PBEsol on r2SCAN geometries gives zinc impurity atoms dissolved in ruthenium monosilicide (RuSi) (space group No. 221) (element-rich limits at μ_i = μ_i(pure element) or where a vacancy formation energy reaches zero, other compounds neglected) (remark: the same calculation in r2SCAN missed its lab check; this route is in doubt) a Q (V_Ru mechanism, equilibrium, Ru-rich, from the most stable site) of 8.24 eV and an activation energy for Ru-vacancy-mediated diffusion at equilibrium under Si-rich conditions, referenced to the most stable site of 5.48 eV.
r2SCAN predicts that yttrium impurity atoms dissolved in Ru2Al3 (space group No. 139) (element-rich limits at μ_i = μ_i(pure element) or where a vacancy formation energy reaches zero, other compounds neglected) (remark: this method missed its lab check; this route is in doubt) has a Q (V_Ru mechanism, equilibrium, Ru-rich, from the most stable site) of 7.62 eV, an activation energy for Al-vacancy-mediated diffusion at equilibrium under Ru-rich conditions, referenced to the most stable site of 3.40 eV, an activation energy for Ru-vacancy-mediated diffusion at equilibrium under Al-rich conditions, referenced to the most stable site of 3.17 eV and a Q (V_Al mechanism, equilibrium, Al-rich, from the most stable site) of 5.33 eV.